Calculated properties

According to r2SCAN+rVV10, C10H16Br6In2P2 in Pm has an electron density of states mass of 2.6 m_e, an effective density of conduction states at 300 K of 1e+20 per cm³, a distance to the next conduction band of 0.28 eV, a hole mass of 8.2 m_e, a hole density of states mass of 8.9 m_e and an effective density of valence states at 300 K of 6.6e+20 per cm³. According to r2SCAN+rVV10, C14H21NO3 in P21 has an electron density of states mass of 8.3 m_e, an effective density of conduction states at 300 K of 6e+20 per cm³, a distance to the next conduction band of 0.15 eV, a hole mass of 15 m_e, a hole density of states mass of 8.6 m_e and an effective density of valence states at 300 K of 6.4e+20 per cm³. At the r2SCAN+U level, Sr2TaMoO6 in Fm-3m shows an electron density of states mass of 1.4 m_e, an effective density of conduction states at 300 K of 4.3e+19 per cm³, a distance to the next conduction band of its spin of 0.81 eV, a hole mass of 1.6 m_e, a hole density of states mass of 3.1 m_e and an effective density of valence states at 300 K of 1.3e+20 per cm³. According to r2SCAN+U+rVV10, Al2VBr8 in C2/m has an electron density of states mass of 6.6 m_e, an effective density of conduction states at 300 K of 4.3e+20 per cm³, a distance to the next conduction band of its spin of 0.11 eV, a hole mass of 46 m_e, a hole density of states mass of 11 m_e and an effective density of valence states at 300 K of 8.7e+20 per cm³. At the r2SCAN+rVV10 level, K2ScGaBr6 in R-3 shows an electron density of states mass of 3.8 m_e, an effective density of conduction states at 300 K of 1.9e+20 per cm³, a distance to the next conduction band of 0.06 eV, a hole mass of 1.3 m_e, a hole density of states mass of 3.2 m_e and an effective density of valence states at 300 K of 1.4e+20 per cm³. At the r²SCAN level, CuMoO4-III shows an electron density of states mass of 5.5 m_e, an effective density of conduction states at 300 K of 3.3e+20 per cm³, a distance to the next conduction band of its spin of 0.03 eV, a hole mass of 4.2 m_e, a hole density of states mass of 5.5 m_e and an effective density of valence states at 300 K of 3.3e+20 per cm³. According to r²SCAN, Ca2MgV2O8·2H2O in P-1 has an electron density of states mass of 5.5 m_e, an effective density of conduction states at 300 K of 3.3e+20 per cm³, a distance to the next conduction band of 0.08 eV, a hole mass of 3.6 m_e, a hole density of states mass of 3.6 m_e and an effective density of valence states at 300 K of 1.7e+20 per cm³. At the r2SCAN+rVV10 level, K3ScSb2S6 in C2/m shows an electron density of states mass of 1.3 m_e, an effective density of conduction states at 300 K of 3.5e+19 per cm³, a distance to the next conduction band of 0.70 eV, a hole mass of 0.76 m_e, a hole density of states mass of 5.5 m_e and an effective density of valence states at 300 K of 3.3e+20 per cm³. According to r²SCAN, Ba2CuMoO6 in C2/m has an electron density of states mass of 21 m_e, an effective density of conduction states at 300 K of 2.4e+21 per cm³, a distance to the next conduction band of its spin of 0.60 eV, a hole mass of 3.0 m_e, a hole density of states mass of 4.9 m_e and an effective density of valence states at 300 K of 2.7e+20 per cm³. At the r2SCAN+rVV10 level, C3H3NOS2 in P21/c shows an electron density of states mass of 4.2 m_e, an effective density of conduction states at 300 K of 2.2e+20 per cm³, a distance to the next conduction band of 0.00 eV, a hole mass of 5.5 m_e, a hole density of states mass of 5.5 m_e and an effective density of valence states at 300 K of 3.2e+20 per cm³. According to r2SCAN+rVV10, RbCa2PuCl8 in P2/m has an electron density of states mass of 11 m_e, an effective density of conduction states at 300 K of 9.2e+20 per cm³, a distance to the next conduction band of its spin of 0.00 eV, a distance to the conduction bottom of the other spin of 1.61 eV, a hole density of states mass of 15 m_e and an effective density of valence states at 300 K of 1.5e+21 per cm³. According to r2SCAN+rVV10, TiF4 in C2/c has an electron density of states mass of 36 m_e, an effective density of conduction states at 300 K of 5.4e+21 per cm³, a distance to the next conduction band of 0.00 eV, a hole mass of 4.9 m_e, a hole density of states mass of 8.3 m_e and an effective density of valence states at 300 K of 6e+20 per cm³.